We ran DFT (r2SCAN) on N4Si3 [#176] (β-Si3N4 type, pure shear stress on the (0001) plane in the [-12-10] direction) and found that its ε_⊥ (normal to the slip plane) at shear strain γ = 1.4% is 0.0 %, its ε_⊥ (normal to the slip plane) at shear strain γ = 3.5% is -0.1 %, its ε_⊥ (normal to the slip plane) at shear strain γ = 7% is -0.2 %, its ε_⊥ (normal to the slip plane) at shear strain γ = 10.5% is -0.5 %, its ε_⊥ (normal to the slip plane) at shear strain γ = 14% is -0.9 % and its ε_⊥ (normal to the slip plane) at shear strain γ = 17.5% is -1.4 %.